Computed values

Q: What does LDA give for lithium gold antimonide (LiAuSb) in P$\bar{4}$3m, no. 215?
A: The D(E) averaged from about 0.4 eV below to about 0.4 eV above E$_F$ is 0.445 states/eV per atom.

Q: What does LDA give for Sb2Sr2CaFe2O8 in I4/mmm?
A: The D(E) averaged from about 0.4 eV below to about 0.4 eV above E$_F$ is 0.307 states/eV per atom, the spin polarisation in the vicinity of the Fermi level is -49.15 % and the largest atomic spin magnetic moment is 2.382 μB.

Q: What does PBE give for MnFeP2 in Pmn21?
A: The D(E) averaged from about 0.4 eV below to about 0.4 eV above E$_F$ is 0.669 states/eV per atom, the spin polarisation in the vicinity of the Fermi level is -33.59 % and the largest atomic spin magnetic moment is 0.758 μB.

Q: What does PBEsol give for TaSiC$_2$ in P3m1, no. 156?
A: The D(E) averaged from about 0.4 eV below to about 0.4 eV above E$_F$ is 0.218 states/eV per atom.

Q: What does PBE give for Pb2SnSe3 in Pmmm (at 3 GPa)?
A: The D(E) averaged from about 0.4 eV below to about 0.4 eV above E$_F$ is 0.388 states/eV per atom.

Q: What does SCAN give for rhenium tungsten molybdenum oxide (ReWMo$_2$O$_{12}$) in I4mm, no. 107 (+1.2% [001] uniaxial strain) (remark: doubtful)?
A: The D(E) averaged from about 0.4 eV below to about 0.4 eV above E$_F$ is 0.141 states/eV per atom.

Q: What does GFN1-xTB (tight binding) give for tin platinum selenide (SnPt$_3$Se$_8$) in C2/m, no. 12 (+1% biaxial strain parallel to (100))?
A: The D(E) averaged from about 0.4 eV below to about 0.4 eV above E$_F$ is 0.328 states/eV per atom.

Task: estimate the r2SCAN result for niobium telluride (NbTe) in P6$_3$/mmc, no. 194.
Answer: D(E) averaged from about 0.4 eV below to about 0.4 eV above E$_F$ 0.640 states/eV per atom

Task: estimate the PBEsol result for ordered Pt$_2$Ge$_{0.75}$Si$_{0.25}$ in Pmm2, no. 25.
Answer: D(E) averaged from about 0.4 eV below to about 0.4 eV above E$_F$ 0.436 states/eV per atom

Task: estimate the WC result for lithium manganese nickel oxide (Li$_4$Mn$_3$NiO$_8$) in R$\bar{3}$m, no. 166 (remark: not the ground state; doubtful).
Answer: D(E) averaged from about 0.4 eV below to about 0.4 eV above E$_F$ 0.521 states/eV per atom and spin polarisation in the vicinity of the Fermi level -39.83 %

Task: estimate the r2SCAN result for YScV$_2$Si$_4$S$_4$ in I4mm, no. 107 (+0.8% biaxial strain parallel to (001)).
Answer: D(E) averaged from about 0.4 eV below to about 0.4 eV above E$_F$ 0.422 states/eV per atom, energy relative to the unstrained structure 1.526 meV per atom and average in-plane normal stress (+ tensile, − compressive) 1.915 GPa

Q: What does LDA give for tetragonal Nb$_5$Ge$_3$ (-4.5% biaxial strain in (110), no Poisson relaxation)?
A: The D(E) averaged from about 0.4 eV below to about 0.4 eV above E$_F$ is 0.424 states/eV per atom.